Y5SbTe4 [I4/mmm] was studied in r2SCAN+rVV10, where its computed band gap E_g equals 0.0 eV.

MnSi17N24 [Pm] was studied in r2SCAN, where its computed band gap E_g equals 0.8 eV.